Simulation summary

When InSbTe2(10-10) (R-3m, No. 166) (7.7 Å thin film) is calculated with HSE06, the ionization energy is 4.57 eV.
We ran vdW-DF3-opt2 on Ca2NbN3(100) (C2/c, No. 15) (9.2 Å thin film) and found that its ionization energy is 4.75 eV.
When AuAsTe(010) (Cm, No. 8) (6.0 Å thin film) is calculated with r2SCAN, the ionization energy is 5.00 eV.
We ran PBEsol on antifluorite Mg2C(110) (15.3 Å thin film) and found that its ionization energy is 4.03 eV.
We ran r2SCAN on a film, in (001) orientation, of CdHfF6 (approx. thickness 8 Å, Br instead of the outermost F) and found that its ionization energy is 8.04 eV.
When a (100) film of CsAgBr2 (about 10 Å thick, with Au for the outermost Ag) is calculated with HSEsol, the ionization energy is 6.44 eV.
We ran MS1 on CsSrCl3(100) (P4/mbm, No. 127) (15.5 Å thin film) and found that its ionization energy is 7.00 eV.
When SrScAgSeTe2(010) (Cmcm, No. 63) (14.1 Å thin film) is calculated with vdW-DF3-opt2, the ionization energy is 3.45 eV.
We ran r2SCAN on NaRhS2(11-20) (P-3m1, No. 164) (10.8 Å thin film) and found that its ionization energy is 4.81 eV.
We ran PBEsol on BaCaO2(010) (Pnma, No. 62) (3.7 Å thin film) and found that its ionization energy is 2.42 eV.
When CsI2Br(010) (Pnma, No. 62) (13.1 Å thin film) is calculated with TM, the ionization energy is 5.84 eV.
When K4ZnSb2(11-20) (R-3m, No. 166) (11.9 Å thin film) is calculated with PBEsol, the ionization energy is 3.04 eV.